Computed values

rev-vdW-DF2 gives cyclo[C(C(CH3)2)CHCHC(CH3)CHCH] adsorbed on Ru(10-11) a total net Bader charge summed over the adsorbate atoms of -0.51 e, an adsorption-induced work function change at a coverage of one adsorbate per 1.59 nm² of -0.85 eV and a highest adsorbate normal-mode frequency (harmonic approximation) of 3055 cm^-1.